Computed values

We ran DFT-r2SCAN on ordered PbSnS<sub>1.5</sub>Te<sub>0.5</sub> in Pmm2, orthorhombic and found that its longest distance from Sn to its first shell of neighbours is 3.316 Å.
We ran DFT-r2SCAN on WTiSn<sub>2</sub>Se<sub>8</sub> in C2/m, monoclinic (+0.5% (001) biaxial strain) and found that its longest distance from Sn to its first shell of neighbours is 2.757 Å and its strain normal to the (001) plane is -0.255 %.
We ran r2SCAN+D3(BJ) on HfSn<sub>2</sub>Te<sub>6</sub> in C2/m, monoclinic (uniaxial strain ε = -0.5% along [001]) and found that its longest distance from Sn to its first shell of neighbours is 3.026 Å.
When CdZnSnO<sub>4</sub> in Pmma, orthorhombic (uniaxial strain ε = -2% along [001]) is calculated with DFT-r2SCAN, the longest distance from Sn to its first shell of neighbours is 2.147 Å and the mean transverse strain is 0.717 %.
When SnClI in Pnma (+0.5% uniaxial strain along [010]) is calculated with r2SCAN+rVV10, the longest distance from Sn to its first shell of neighbours is 3.079 Å and the mean transverse strain is -0.172 %.
When Mn3Sn2 in Pnma is calculated with DFT-PBEsol, the longest distance from Sn to its first shell of neighbours is 3.159 Å.
When Ca<sub>2</sub>SnO<sub>4</sub> in Pbam, orthorhombic (+2% (100) biaxial strain) is calculated with DFT-HSE06, the longest distance from Sn to its first shell of neighbours is 2.158 Å and the strain normal to the (100) plane is -1.125 %.
When SnS<sub>2</sub> in P2<sub>1</sub>/c, monoclinic (-1% (100) biaxial strain) is calculated with HSE06+D3, the longest distance from Sn to its first shell of neighbours is 2.414 Å and the strain normal to the (100) plane is 0.438 %.
When epsilon-Ag3Sn in Pmmn (-2% biaxial strain in the (100) plane) is calculated with DFT-r2SCAN, the longest distance from Sn to its first shell of neighbours is 3.019 Å and the strain normal to the (100) plane is 2.430 %.
When ordered Sn<sub>0.25</sub>Ge<sub>0.75</sub>S in Pmmm, orthorhombic (P = 1 GPa) is calculated with DFT-r2SCAN, the longest distance from Sn to its first shell of neighbours is 2.814 Å and the change in volume is -1.464 %.
When SnSeO5 in C2/c (at 3 GPa) is calculated with DFT-r2SCAN, the longest distance from Sn to its first shell of neighbours is 2.134 Å and the change in volume is -4.717 %.
We ran r2SCAN+rVV10 on SnPSe in Pnna, orthorhombic (-3% (001) biaxial strain) and found that its longest distance from Sn to its first shell of neighbours is 2.562 Å and its strain normal to the (001) plane is 3.372 %.